DFT results

orthorhombic Al3As3InP (Amm2, #38) by PW91 -> energy of mixing ΔE_mix (reference states: In4PAs3 and Al4PAs3, both in space group Amm2) 10.35 meV/atom